r²SCAN gives Li3MnV2S6 [C2/m] a theoretical band gap E_g of 0.00 eV.